DFT (PBEsol) run on monoclinic NbTe2(010) surface, slab thickness = 5.4 Å finished: density of states within about 0.2 eV of the Fermi level = 0.700 states/eV per atom
DFT (PBE) run on Hf2ZrTiNb2N6 (space group C2) (remark: doubtful: it includes the strain energy of another functional's geometry) finished: formation energy = -1.47 eV per atom
PBEsol+D3 run on GeS2 (space group P42/nmc, No. 137), two-dimensional structure, thickness of 2 layers finished: electron affinity = 4.42 eV
HSE06+D3(BJ) run on cubic Ag2O(111) surface, slab thickness = 5.4 Å finished: ionization potential = 5.83 eV